We ran revPBE on the (1 0 0) facet of IrCoGeSi (P2₁) (13.9-Å-thick slab) and found that its work function is 4.43 eV.

We ran GGA-PBE on P substituting for Se (next to 1 Cd and 3 Mg) in MgCdSe2 (P3m1) (25% P) and found that its lattice constant a is 4.234 Å, its lattice constant c is 7.166 Å, its mean distance from the doped site to its 4 nearest neighbours is 2.586 Å and its change in volume per atom is -1.897 %.